Computed values

r²SCAN+rVV10 predicts that a C atom (in CO; bonded to O, and to Ir of the surface) of reacted Cr(CO)6 (split into C4CrO4 (on Ir), CO2 (with O from the slab, with no bond to the surface) and CO (on Ir)) on O-covered Ir(111) (0.25 ML, fcc sites, 2×2) (surface coverage 0.98 nm⁻²) (remark: other products may be lower) has a bond length C-O of 1.15 Å, a bond length C-Ir (to the surface) of 1.84 Å and a height above the adsorbate-free surface's top heavy atom of 0.8 Å. r²SCAN+rVV10 gives a C atom (in C5HF6O2; bonded to O and 2 C) of reacted hexafluoroacetylacetone (enol) (split into C5HF6O2 (on Hf and O) and H (on O)) on pristine monoclinic HfO2(001) (surface coverage 0.95 nm⁻²) (remark: the surface is metastable, as it has a lower form; other products may be lower) a bond length C-O of 1.34 Å, a shortest bond length C-C of 1.34 Å, a longest bond length C-C of 1.51 Å and a height above the adsorbate-free surface's top heavy atom of 2.1 Å. r²SCAN+rVV10 predicts that a C atom (bonded to O and Mo, and to 2 Pd of the surface) of intact adsorbed Mo(CO)6 on bare Pd(111) (coverage 0.95 per nm²) (remark: at best metastable, as a reacted form is lower) has a bond length C-O of 1.20 Å, a bond length C-Mo of 2.38 Å, a shortest bond length C-Pd (to the surface) of 2.03 Å, a longest bond length C-Pd (to the surface) of 2.07 Å and a height above the adsorbate-free surface's top heavy atom of 1.6 Å. r²SCAN+rVV10 predicts that a C atom (in C5H7O2; bonded to O and 2 C; one of 2 alike) of reacted acetylacetone (enol) (split into C5H7O2 (on Al) and H (on O)) on α-Al2O3(1-102) after hydroxylation, with 4.1 OH/nm² in terminal and 4.1 OH/nm² in bridging positions (surface coverage 0.82 nm⁻²) (remark: other products may be lower) has a bond length C-O of 1.28 Å, a shortest bond length C-C of 1.42 Å, a longest bond length C-C of 1.51 Å and a height above the adsorbate-free surface's top heavy atom of 1.3 Å.